Simulation summary

[harmonic transition-state theory on RPBE//rev-vdW-DF2] the reaction CH3CH* → CH3* + CH* on Mo(321): log10 of the forward rate constant in s⁻¹ (200 °C) = 4.8, log10 of the forward rate constant in s⁻¹ (300 °C) = 6.2, log10 of the forward rate constant in s⁻¹ (400 °C) = 7.3, log10 of the backward rate constant in s⁻¹ (300 °C, per site at unit coverages) = -2.6
[RPBE//rev-vdW-DF2] the reaction CH3C(CH)CH3* → CH3C(C)CH3* + H* on Si-terminated TaSi2(10-12): activation barrier from the adsorbed reactant = 1.19 eV
[RPBE] silicon dangling bond back-bonded to three silicon atoms near the interface of Si2N2O with Si(001), 1.0 Å into the Si from interface 2, total charge 0, reaction: Si-H + HF → Si-F + H2 (remark: one path at one site in one model; the bonds that change differ from those named; not checked against measurements): forward barrier = 1.44 eV, reverse barrier = 1.96 eV, reaction energy (final less initial state) = -0.53 eV
[r²SCAN on r²SCAN+rVV10 geometries] Ir(111), with a quarter layer of O in fcc hollows (2×2), C atom (bonded to 2 H and 2 C; one of 2 alike) of intact adsorbed BuSH, coverage 0.98 per nm² (remark: the hole is probably overscreened in this small cell): Bader charge of C (with the core hole, counting its charge) = -1.06 e, adsorbate's gain of Bader electrons with the core hole (which overstates the charge transfer) = 0.31